Calculated properties

| crystal | space group | case | theory | remark | result |
|---|---|---|---|---|---|
| Ba2FeNbO6 | P4/mmm | neutral Fe vacancy, 40-atom cell, from the pure elements | HSE06 hybrid DFT | not the ground state; doubtful: it includes the strain energy of another functional's geometry | ΔEf 5.8 eV |
| MnFe2Ni3 | P4/nmm | - | MEAM (force field) | - | VRH shear modulus G 67.77 GPa; E_Hill 180.1 GPa; elastic stiffness constant C11 223.8 GPa; elastic stiffness constant C12 162.4 GPa; elastic stiffness constant C13 129.9 GPa; elastic stiffness constant C33 283.8 GPa |
| La2Sc2Ge2N | I4/mmm | (100) face, 6.5 Å film | HSE06 hybrid DFT | - | near-Fermi-level density of states (DOS, window half-width ≈ 0.2 eV) 0.625 states/eV per atom |
| RuFeIr4 | Pmmm | - | HSE06 hybrid DFT | - | near-Fermi-level density of states (DOS, window half-width ≈ 0.2 eV) 0.664 states/eV per atom; spin polarization near the Fermi level -9.55 %; largest single-site spin moment (m_max) 3.428 μ_B |
| KCl3 | P-1 | (001) face, 22.8 Å film | rSCAN | - | ionization potential (IP) 7.4 eV |
| BaRh2Zn2 | I4/mmm | - | HSE06 hybrid DFT | - | near-Fermi-level density of states (DOS, window half-width ≈ 0.2 eV) 0.256 states/eV per atom |
| Rb3Tl3Cl2Br4 | Cm | - | HSE06 hybrid DFT | - | theoretical energy band gap 4.1 eV |
| CaAg3In | I4mm | (100) face, 6.2 Å film | HISS+SOC | - | theoretical energy band gap 0.0 eV |
| CdHgZn2Se4 | Pm | - | DFT (PBEsol) | - | ρ_calc 6.210 g/cm3; average nearest-neighbor distance 2.496 angstrom; unit cell dimension a 6.858 angstrom; cell length b 4.139 angstrom; unit cell dimension c 7.157 angstrom; conventional-cell β 90.01 ° |
| Ag8In3 | C2/m | - | r2SCAN meta-GGA | - | unit cell dimension a 9.365 angstrom; cell length b 4.189 angstrom; unit cell dimension c 10.73 angstrom; ρ_calc 9.864 g/cm3; average nearest-neighbor distance 2.939 angstrom; conventional-cell β 105.1 ° |
| Ta3W2Mo | Pm | neutral vacant Ta site (next to 4 Mo, 4 Ta and 6 W), 36-atom cell | r2SCAN meta-GGA | doubtful: the result may have an error that comes from the set-up or the analysis | mean radial shift ⟨Δr⟩ of the defect's first neighbours (negative if inward) -0.040 angstrom |
| Sc3Ir2Co | P-3m1 | - | DFT (PBEsol) | - | bulk modulus 163 GPa |
| CuMnGaS3 | P1 | neutral Cu-on-S antisite (next to 2 Cu, 1 Ga and 1 Mn), 36-atom cell, from the pure elements | DFT (PBEsol) | - | ΔEf 3.6 eV |
| Al2Ga4P5As | P1 | - | DFT (PBEsol) | - | conduction-band effective mass 0.37 mₑ |
| Si2Se | Cmcm | 2D sheet, 3 layers | HSE06 hybrid DFT | - | ionization potential (IP) 5.1 eV |
| CoPt2O6 | P-31m | (10-10) face, 13.2 Å film | HISS | doubtful: it includes the strain energy of another functional's geometry | surface energy γ 2.3 J/m^2 |